## triclinic Ba₃Zn₃Ga intermetallic [P1̄], Sr substitutional on Ba (Sr_Ba) (7-fold site), 1 in 12
optB88-vdW results
density of states within about 0.4 eV of the Fermi level: 0.826 states/eV per atom

## tetragonal lead hafnium niobium oxide (Pb₂HfNbO₆) [I4mm], neutral vacant O site (Va_O) (site 2 of 3), 30-atom cell
DFT (LDA) results
density of states within about 0.4 eV of the Fermi level: 0.350 states/eV per atom

## CoSi [C2/m]
r2SCAN+rVV10 results
remark: doubtful: it includes the strain energy of another functional's geometry
energy of formation: -0.4 eV per atom
expt.: CoSi (FeSi type, P213): formation enthalpy = -24 kcal/mol

## orthorhombic MgLa₂Zn₄In₃ intermetallic [C222], Cd substitutional on In (Cd_In) (4-fold site), 1 in 9
MS0 results
density of states within about 0.4 eV of the Fermi level: 0.407 states/eV per atom

## orthorhombic barium gold copper arsenide (Ba₂AuCu₃As₄) [C222], Sn substitutional on As (Sn_As) (site 1 of 3), 1 in 12
rev-vdW-DF2 results
remark: doubtful: it includes the strain energy of another functional's geometry
substitution energy: 0.5 eV

## perovskite calcium ferrate(IV) [Pnma], (100) slab, 5.3 Å film
DFT-HSE06 results
calculated band gap: 1.6 eV

## (001) orthorhombic potassium permanganate surface [Pnma], 7.4 Å film
LDA+U results
ionization potential: 7.8 eV

## trigonal titanium nickel silicide (TiNi₂Si₆) [P3̄m1], (101̄0) slab, 12.8 Å film
DFT-r2SCAN results
mean distance to the nearest neighbour: 2.314 Å
distance between the film's outermost nuclei: 11.72 Å
shortest distance between two atoms: 2.199 Å

## monoclinic indium(III) telluride [Cm], Se substitutional on Te (Se_Te) (3-fold site), 1 in 21
DFT-PBEsol results
lattice constant a: 7.512 Å
lattice constant b: 13.05 Å
lattice constant c: 4.342 Å
mean distance from the doped site to its 3 nearest neighbours: 2.666 Å
change in volume per atom: -0.854 %

## orthorhombic calcium titanium oxide (Ca₂TiO₄) [Fddd], neutral vacant Ca site (Va_Ca), 28-atom cell
DFT-HSE06 results
remark: doubtful: the run may have ended in a false, metastable or unconverged electronic or spin state
calculated widest gap near the Fermi level: 4.280 eV
calculated gap between filled and empty levels: 0.000 eV
largest spin moment on one atom: 0.404 μB

## Cs3Rb3Bi2, (11-20) film, about 10 Å thick, with K for the outermost Cs
vdW-DF3-opt2 results
work function: 2.8 eV

## trigonal Li₂TeF₆ [P312]
SevenNet-l3i5 (machine-learned potential) results
volume: 13 Å³ per atom

## cubic silver tetracyanoborate [P4̄3m], Se substitutional on N (Se_N), 1 in 16
DFT-r2SCAN results
substitution energy: 2.9 eV

## tetragonal Ti₅NiGa₄ intermetallic [P4/mmm], (101) slab, 11.0 Å film
r2SCAN+rVV10 results
remark: doubtful
work function: 4.2 eV

## cubic gold copper silicide (AuCuSi) [F4̄3m], (110) slab, 8.1 Å film
r2SCAN+rVV10+SOC results
work function: 4.7 eV

## tetragonal Nb₁₄MoRh intermetallic [P4/mmm], Zr substitutional on Nb (Zr_Nb) (site 1 of 5), 1 in 28
DFT-PBEsol results
density of states within about 0.4 eV of the Fermi level: 1.045 states/eV per atom